Calculated properties

| Compound | System | Theory | Remark | Result |
|---|---|---|---|---|
| a-HfO2, initially bare, with O swapped for 2 Br at 0.8 nm⁻² | recoil ejection of HfBr from the surface, Hf at z_top − 1.65 Å (z_top = highest atom), HfBr kicked as one unit along the outward normal with its shared ligands, bonded to the surface via 5 Hf-O and 1 Br-Hf, A = 1.19 nm², T = 0 K, 20.77 eV recoil, single trajectory, fragment = kicked atoms + ligands that went with them − any that came off | r2SCAN molecular dynamics | a learned potential made the glass | KE_⊥ of the departing fragment at 14.45 fs 18.69 eV; KE_⊥ of the departing fragment at 28.78 fs 16.07 eV; KE_⊥ of the departing fragment at 43.64 fs 13.77 eV; KE_⊥ of the departing fragment at 58.91 fs 12.08 eV; KE_⊥ of the departing fragment at 76.95 fs 9.92 eV; KE_⊥ of the departing fragment at 95.16 fs 7.12 eV |
| InGaZnO4 (R3m) with [Sn_Zn] = 7.7×10²⁰ cm⁻³ (6.25% of all Zn sites) | crystalline, Ga and Zn in distinct layers, ordered neutral dopants, lattice constants fixed at pristine r2SCAN values, SOC neglected | r²SCAN | the same calculation in HSE06 missed its lab check | Burstein–Moss shift of the undoped host at the same electron concentration in the rigid-band approximation 1.439 eV; optical effective mass m*_opt from rigidly filling the undoped host's conduction band with as many electrons 0.498 m_0; unscreened free-carrier plasma energy from rigid filling of the undoped host's conduction bands to the same electron concentration 2.06 eV |
| 5-atom Mg nanocluster on the (101) face of α-cristobalite SiO2 carrying 2.4 Me3SiO groups/nm² and 2.4 OH groups/nm² | - | r2SCAN+rVV10 | this method missed its lab check; reactions weren't searched for, so a lower one may exist | relative energy of the surface-bond-cleaving geometry versus the lowest-lying intact geometry -1.76 eV |
| O vacancy near the interface of monoclinic ZrO2(001) on amorphous SiO2 | 0.8 Å from interface 2 on the m-ZrO2 side, 2-fold Zr-coordinated site | TASK | one site in one model; the same calculation in HSE06 missed its lab check | E_t − E_V (+2/+1, m-ZrO2) 3.39 eV; E_t − E_V (+1/0, m-ZrO2) 3.93 eV; E_t − E_V (0/-1, m-ZrO2) 4.65 eV |
| aqueous hydrolysis of the Si-O bond joining Si(CH2Cl)(CH3)2 and OSiH3 in a silylated-oxide or low-k-film cluster model, with water as the only reagent | neat H₂O, associative path, 3 added explicit H₂O | ωB97M-V/C-PCM//B3LYP-D4 | this method missed its lab check; in ωB97M-V/SMD it lies below a neighboring minimum, so is no barrier from that side | ΔG(separated reactants → TS2) at 25 °C (H transfer) 129.5 kJ/mol |
| bixbyite In2O3 | complex formed by a substitutional gallium impurity at the indium site and a substitutional molybdenum impurity at the indium site, charge +2, spin 1/2, on the In site with 6 O at a mean 2.19 Å and the In site with 6 O at a mean 2.19 Å, about C1 symmetry, nucleus: In with 6 O at 2.12 to 2.29 Å, 3.38 Å from the atom with the most spin | HSE06 | the isotropic part lacks core polarization | isotropic part of the ¹¹⁵In hyperfine interaction 186 MHz; b(¹¹⁵In) (A∥ = a + 2b) 4.68 MHz |
| hydroxylated (0001) surface of hexagonal La2O3 with 10.0 OH groups per square nanometer | band of the bend of OH bonded to three La (mixed with the bend of OH bonded to Hf and two La; the 2nd highest in wavenumber of 4 such; 2 modes per cell) at the reacting site before the step O-H* + O-HfCl3* → (O)2HfCl2* + HCl (earlier: HfCl4 binds at O-H and loses Cl as HCl), computational cell 1.2 nm² in area | r2SCAN+rVV10 | not checked against measurements; one of several forms of this termination | IR intensity per cell with the field normal to the surface 0.2 km/mol |
| antipolar Pbca phase of Hf0.5Zr0.5O2 with Y and W substituted on 12.5% and 6.25% of the cation sites, respectively | zero external stress, random alloy modelled by one Hf13Zr13Y4W2O64 SQS | r2SCAN+rVV10 | not checked against measurements | smallest of the three pseudocubic lattice parameters 5.043 Å; middle pseudocubic lattice parameter 5.093 Å; largest pseudocubic lattice parameter 5.259 Å |